Calculated properties

With GFN1-xTB (tight binding), we obtain for hexagonal NiIr₁₁ (P6̄m2) (external pressure of 6 GPa) (remark: without LO-TO splitting) a highest zone-center phonon frequency of 143 cm-1.
Calculations on B2NP (R3m) with PBEsol (remark: without LO-TO splitting) yield a highest zone-center phonon frequency of 988 cm-1.